Calculated properties

compound  space group  case  method  remark  result
Ag in place of one Co atom 0.9 Å below the Co/Si-terminated CoSi(100) surface  -  Ag relaxes off the site  BEEF-vdW on rescaled rev-vdW-DF2 geometries  the same calculation in rev-vdW-DF2 missed its lab check on pure metals  segregation energy (from the like site 4.3 Å deep, negative if this site is favored) -1.75 eV
gas-phase reaction Ti(NMe2)3(OtBu) → Ti(NMe2)3 + OtBu  -  -  a collision-limit estimate on r2SCAN-D4//PBE0-D3(BJ)  not checked against measurements  log10 of an upper bound on the high-pressure rate constant in s⁻¹ (200 °C) -29.9; log10 of an upper bound on the high-pressure rate constant in s⁻¹ (300 °C) -21.3; log10 of an upper bound on the high-pressure rate constant in s⁻¹ (400 °C) -15.2
clean NiSi(010) surface (indexed in Pnma with b as the shortest axis)  -  surface Si atom (bonded to 4 Ni and Si, and to Mo of the adsorbate; 0.2 Å above the adsorbate-free surface's top heavy atom) beside reacted MoOCl4 (split into Cl3MoO (on Ni and Si) and Cl (on Si)), coverage 0.89 per nm²  r2SCAN+rVV10  the thin slab distorts; the surface is metastable, as it has a lower form; other products may be lower  shortest bond length Si-Ni 2.29 Å; longest bond length Si-Ni 2.51 Å; bond length Si-Si 2.53 Å; bond length Si-Mo (to the adsorbate) 2.43 Å
gas-phase dissociation AlMeBr → AlBr + CH3  -  -  PBE0-D3(BJ)//ωB97X-D3(BJ)  not checked against measurements  bond dissociation energy at 0 K 1.58 eV
one Zn atom on free-standing monolayer 1H-WS2 with a vacancy of one W and three of its S neighbours (cut from the upper face)  -  where it lands from above  r2SCAN+rVV10  -  Bader charge of Zn 0.55 e; Hirshfeld moment of Zn 0.00 μB; net spin moment 0 μB; shortest Zn-S distance 2.30 Å; shortest Zn-W distance 2.73 Å
CaPt$_2$Ge$_2$  P4/nmm  -  RPBE  not checked against measurements; the phonons aren't converged; the lattice has imaginary phonons at 295 K in one or more functionals  product ρλ of resistivity and mean free path (constant mean free path, along a) 9.67 ×10⁻¹⁶ Ω m²; product ρλ of resistivity and mean free path (constant mean free path, along c) 65.6 ×10⁻¹⁶ Ω m²; product ρλ of resistivity and mean free path (constant mean free path, averaged over directions) 13.5 ×10⁻¹⁶ Ω m²
amorphous SiO$_2$ with 4.1 OH per 100 Å² of surface  -  reaction O-H* + SiH(NMe2)3 → O-SiH(NMe2)2* + HNMe2 (SiH(NMe2)3 = tris(dimethylamino)silane) at a full inhibitor layer of (dimethylamino)trimethylsilane (bound by SiMe3(NMe2) + H* → SiC3H9* + C2H7N; 2.8 per nm²), less one molecule per cell,, 1.45 nm² cell, gas at 10 Pa  transition-state theory on optB88-vdW//r2SCAN+rVV10  not checked against measurements; a higher saddle may lie on the way; an unconfirmed saddle; one patch of a glass that a learned potential made; the by-product is still bonded; the slab has a lower form; with estimated vibrations  log10 of the reverse rate constant in s⁻¹ (250 °C) 8.3
Si–N bond cleavage in the silicon nitride cluster model Si(NH$_2$)$_2$(OH)-NHSiH$_3$ by two HF molecules in aqueous solution  -  3 further explicit waters, etchant at 1 mol/L, its parts already together, associative path  LC-ωPBE-D3(BJ)/SMD//B3LYP-D4  this method missed its lab check; the change with temperature is unreliable; probably overstates the barrier, as another protonated group would leave first; ωB97M-V's Si-N barriers are far below those from measured etch rates  log10 of the Eyring rate per bond in s⁻¹ (80 °C, 1 mol/L of preassociated etchant) 4.8
the reaction CH2NH* → CH2* + NH* on Si-terminated TiSi(210) (axes b < c < a)  -  -  rev-vdW-DF2  this method missed its lab check  activation barrier from the adsorbed reactant 1.05 eV; energy of the transition state relative to the gas-phase reactant -0.64 eV
gaseous Zr(MeCp)(OMe)  -  name: methoxo(methylcyclopentadienyl)zirconium  r2SCAN-D4//ωB97X-D3(BJ)  not checked against measurements; a ground state's spin is unsure  adiabatic electron affinity 0.35 eV; anion vertical detachment energy 0.34 eV
AlH(N(CH$_3$)$_3$) adsorbate on the Al-terminated (100) surface of RuAl  -  -  r2SCAN+rVV10//rev-vdW-DF2  the same calculation in rev-vdW-DF2 missed its lab check  formation energy (against Al(s), CH4(g), NH3(g) and H2(g)) 2.56 eV
the reaction HfNCl2* → HfNCl* + Cl* on Hf/N-terminated HfN(100)  -  -  rev-vdW-DF2  this method puts whole depositions too far uphill; the program warned about an electronic state  reaction energy (each species adsorbed separately) 0.48 eV
Si(GeH$_3$)(OH)$_2$-H + H$_2$O$_2$ reaction (aqueous Si-H oxidation, cluster model of SiGe)  -  3 further explicit waters, etchant at 1 mol/L, multistep oxidation  ωB97M-V/SMD//B3LYP-D4  this method missed its lab check  Gibbs energy barrier at 25 °C (largest rise from the reactants or any minimum reached first) 124.2 kJ/mol; log10 of the Eyring rate per bond in s⁻¹ (25 °C, 1 mol/L of etchant) -9.0; log10 of the second-order Eyring rate constant per bond in L mol⁻¹ s⁻¹ (25 °C, dilute limit) -9.0
hydroxylated m-ZrO$_2$($\bar{1}$11) (4.5 bridging OH nm⁻²)  -  reaction O-H* + ZrCp(NMe2)3 → O-Zr(NMe2)3* + CpH (first ligand exchange), 1.33 nm² cell  r2SCAN+rVV10  not checked against measurements; a more strongly bound state lies off this path  adsorption energy before reaction (negative if bound) -1.42 eV
a-In–Ga–Zn–O with cation ratio In:Ga:Zn = 10:1:1  -  In atom (bonded to 5 O; to 6 O without the defect; 3.15 Å from the defect) at interstitial H (charge -1; as H on metal; nearest metals In at 1.8 Å, In at 2.1 Å, In at 2.9 Å, In at 2.9 Å and In at 3.2 Å)  r²SCAN  such values missed their lab check, which had only other elements; a learned potential made the glass; usually not the lowest form at this charge  quadrupole coupling C_Q of ¹¹⁵In 108 MHz; field-gradient asymmetry η 0.64
gas-phase reaction Al(Me-amd)3 → Al(Me-amd)2 + Me-amd  -  Me-amd: N,N'-dimethylacetamidinato  a collision-limit estimate on ωB97M-V//PBE0-D3(BJ)  not checked against measurements  log10 of an upper bound on the high-pressure rate constant in s⁻¹ (200 °C) -32.1; log10 of an upper bound on the high-pressure rate constant in s⁻¹ (300 °C) -22.9; log10 of an upper bound on the high-pressure rate constant in s⁻¹ (400 °C) -16.4